Computed values

crystal, space group, theory, remark, formation enthalpy [eV per atom]
monoclinic AuCuGa2TeSe3, Cm, r²SCAN+SOC, -, -0.40
In8PAs5Sb2, R3m, LDA, doubtful: it includes the strain energy of another functional's geometry, -0.15
TiRuC, Pmn21, LDA, -, -0.47
rhombohedral SrSb2Sc2O7, R32, MACE-MPA-0 (machine-learned potential), -, -2.57
trigonal hafnium titanium sulfide (HfTi2S6), P-31m, LDA, doubtful: it includes the strain energy of another functional's geometry, -1.52
rhombohedral sodium lanthanum bismuth oxide (NaLaBi2O6), R3, PBEsol, -, -1.75
trigonal PNS, P32, TM, -, -0.10
orthorhombic Ca-Y-Pt-Ga compound CaYPtGa, Amm2, r²SCAN, -, -0.89
orthorhombic hafnium tantalum nitride (HfTaN), Pmn21, SOGGA, -, -1.27
tetragonal Ti-Ru-Zn-Cd compound Ti6Ru2Zn3Cd, I4mm, r²SCAN, -, -0.36
CaYC4, Cmmm, WC, -, -0.12
Zr2TiAg3Zn3In3, Cmm2, HSE06, -, -0.19